First-principles data

## V<sub>4</sub>Ag<sub>3</sub>CuO<sub>12</sub> [Immm]
PET-MAD-S 1.6 (machine-learned potential) results
cell volume per atom: 10.1 Å^3/atom

## titanium digermanide (TiGe<sub>2</sub>) [P2<sub>1</sub>/m]
DFT-LDA results
remark: doubtful: the average over energy may be far from the value at the Fermi level itself, and can even change the other way
electronic DOS in a window of about ±0.4 eV centered on the Fermi energy: 0.405 states/eV per atom

## PtPdCa<sub>2</sub>O<sub>6</sub> [P312]
RPA@r²SCAN results
E<sub>mix</sub> (ref. CaPdO<sub>3</sub> and CaPtO<sub>3</sub>, both P6322): -1.236 meV atom⁻¹

## In<sub>4</sub>Pd<sub>2</sub>YLa (010) [Amm2], 4.6 Å film
GGA-PBEsol results
remark: doubtful
electronic DOS in a window of about ±0.2 eV centered on the Fermi energy: 0.562 states/eV per atom